Crystal	Space group	Case	Functional	Result
trigonal ordered Cd0.75Zn0.25Se	P3m1	(0001) biaxial strain, ε = -0.75%	PBEsol	relative change in the (0001) interplanar spacing 0.619 %
trigonal PbTiCSn	P3m1	-	PW91	electronic density of states near the Fermi level (within about 0.2 eV) 0.636 states/eV per atom; average v_F 2.622 10⁵ m/s